We ran HSE06 on the neutral $\mathrm{Pt_{Ti}}$ defect (site 2 of 2) in ordered TiPtGe$_{0.25}$Si$_{0.75}$ (I$\bar{4}$2m) (24-atom supercell, referenced to the pure elements) and found that its formation energy E$_{f}$ is 4.54 eV.
We ran HSE06 on the neutral $\mathrm{V_{Y}}$ defect (site 2 of 3) in Y$_{6}$RuI$_{10}$ (P$\bar{1}$) (34-atom supercell, referenced to the pure elements) and found that its formation energy E$_{f}$ is 2.11 eV.
We ran PBEsol on the neutral $\mathrm{V_{Br}}$ defect (23-fold site) in Sr$_{7}$H$_{12}$Br$_{2}$ (P$\bar{6}$) (63-atom supercell, referenced to the pure elements) (remark: doubtful: a label or description may not fit the structure that was computed) and found that its formation energy E$_{f}$ is 4.02 eV.
When the neutral $\mathrm{Ga_{Al}}$ defect in ordered Ga$_{0.75}$Al$_{0.25}$As$_{0.5}$Sb$_{0.5}$ (C2) (32-atom supercell, referenced to the pure elements) is calculated with MACE-MPA-0 (machine-learned potential), the formation energy E$_{f}$ is 0.15 eV.
We ran HSE06 on the neutral $\mathrm{Cu_{La}}$ defect in La$_{2}$PdCu$_{3}$Ge$_{4}$ (P$\bar{4}$m2) (30-atom supercell, referenced to the pure elements) (remark: doubtful: it includes the strain energy of another functional's geometry) and found that its formation energy E$_{f}$ is 4.81 eV.
We ran LDA on the neutral $\mathrm{Se_{W}}$ defect in WSSe (Pnnm) (24-atom supercell, referenced to the pure elements) (remark: doubtful: it includes the strain energy of another functional's geometry) and found that its formation energy E$_{f}$ is 5.58 eV.
We ran PET-OMAD-S (machine-learned potential) on the neutral $\mathrm{V_{Hf}}$ defect (next to 12 Al and 4 Hf) in Hf$_{3}$NbAl$_{8}$ (R3m) (48-atom supercell, referenced to the pure elements) and found that its formation energy E$_{f}$ is 3.01 eV.
When the neutral $\mathrm{V_{Zr}}$ defect in Y$_{3}$ZrRh$_{4}$ (P4/mmm) (32-atom supercell, referenced to the pure elements) is calculated with r2SCAN+SOC (remark: doubtful: it includes the strain energy of another functional's geometry), the formation energy E$_{f}$ is 3.33 eV.
When the neutral $\mathrm{V_{Al}}$ defect in ordered In$_{0.25}$Ga$_{0.5}$Al$_{0.25}$P (I$\bar{4}$) (40-atom supercell, referenced to the pure elements) is calculated with SevenNet-0 (machine-learned potential), the formation energy E$_{f}$ is 3.26 eV.
When the neutral $\mathrm{V_{La}}$ defect (site 2 of 2) in La$_{2}$AgIn$_{3}$ (P3m1) (36-atom supercell, referenced to the pure elements) is calculated with rev-vdW-DF2 (remark: doubtful: it includes the strain energy of another functional's geometry), the formation energy E$_{f}$ is 2.75 eV.
We ran r2SCAN on the neutral $\mathrm{V_{Zn}}$ defect (5-fold site) in ordered BaMg$_{0.5}$Zn$_{1.5}$Ga$_{2}$ (P$\bar{4}$m2) (30-atom supercell, referenced to the pure elements) and found that its formation energy E$_{f}$ is 1.18 eV.
When the neutral $\mathrm{H_{i}}$ defect in HfNbTi$_{3}$C$_{5}$ (R3m) (40-atom supercell, referenced to the pure elements) is calculated with r2SCAN, the formation energy E$_{f}$ is 0.88 eV.
We ran PBEsol on a neutral Sn-on-Au antisite in AuSn4Sb3 (Pmn21) (32-atom cell, from the pure elements) (remark: doubtful: a reported test of magnetic order or of stability may not show what is said of it) and found that its formation energy E$_{f}$ is 0.69 eV.
When the neutral $\mathrm{V_{Se}}$ defect in ordered SnS$_{0.5}$Se$_{0.5}$ (R3m) (28-atom supercell, referenced to the pure elements) is calculated with r2SCAN+rVV10, the formation energy E$_{f}$ is 2.17 eV.
When the neutral $\mathrm{V_{Si}}$ defect (site 2 of 3) in Y$_{2}$Ir$_{3}$AuSi$_{4}$ (C222) (40-atom supercell, referenced to the pure elements) is calculated with PBEsol, the formation energy E$_{f}$ is 2.48 eV.
When the neutral $\mathrm{V_{In}}$ defect (next to 4 Te) in AgIn$_{2}$Te$_{3}$I (P1) (28-atom supercell, referenced to the pure elements) is calculated with r2SCAN (remark: doubtful: a missing or small moment may come from starting with too little spin, or none), the formation energy E$_{f}$ is 3.28 eV.